Simulation summary

compound & symmetry & method & highest polar longitudinal frequency [cm-1] \\
\hline
BiZnO3 & R3 & r2SCAN & 587 \\